* Ta₂O₅ (amorphous), reaction Ta-O + HBr → Ta-Br + H-O of one molecule with one Ta-O bond, attack on Ta bonded to 5 O, cleaving one typical 1.93 Å bond to O that bridges 2 Ta at 135°: r2SCAN+rVV10 (remark: not checked against measurements; a learned potential made the glass; other bonds change too; the search is unsure in glasses with a metal; includes a lasting rearrangement of the glass) E(pre-reaction complex) − E(empty glass) − E(free molecule) 2.67 eV
* O-vacancy defect near the interface between HfO₂ and Ge(001), 5.7 Å into the amorphous HfO2 from interface 1, the upper (001) face of Ge against HfO2, at a site bonded to 3 Hf, Fermi level at the VBM of Ge, against O2 molecules: DFT (r2SCAN) (remark: one site in one model; a lower structure may be missing; not checked against measurements) formation energy (q = +2) 2.38 eV